DFT results

Formula, Case, Method, Remark, "log10 of the net rate per site in s⁻¹ at 150 °C, ignoring competing reactions", "log10 of the net rate per site in s⁻¹ at 250 °C, ignoring competing reactions", "log10 of the net rate per site in s⁻¹ at 350 °C, ignoring competing reactions"
"Ru (0001), bare", "reaction [C3H5O]* + Ru(tmm)(CO)3 → [C3H5O]Ru(tmm)(CO)2* + CO (Ru(tmm)(CO)3 = tricarbonyl(trimethylenemethane)ruthenium) at a full inhibitor layer of acetone (bound by acetone → C3H5O* + ½ H2; 4.4 per nm²), less one molecule per cell,, lateral cell area 1.57 nm², under 10 Pa of gas", transition-state theory on r2SCAN+rVV10, "not checked against measurements; a lower path may exist; a product has no bond to the surface, and might desorb; from a constrained structure, not a true saddle; the product can fall back, so it assumes a further step that takes 1 s; the top may be a constrained point on the way into the layer; with estimated vibrations", -10.5, -11.1, -9.7
amorphous HfO2 with 6.7 OH per nm², "reaction [C7H5O2]* + Hf(NMe2)4 → NMe2* + [C7H5O2]Hf(NMe2)3* (Hf(NMe2)4 = tetrakis(dimethylamido)hafnium) at a full inhibitor layer of benzoic acid (bound by PhCOOH + OH* → C7H5O2* + H2O; 5.0 per nm²), 1.19 nm² cell, gas at 10 Pa", transition-state theory on HSE06-D3(BJ)//r2SCAN+rVV10, "not checked against measurements; from a constrained structure, not a true saddle; one patch of a glass that a learned potential made; the final products' energy is unknown; with estimated vibrations", -81.1, -67.1, -57.5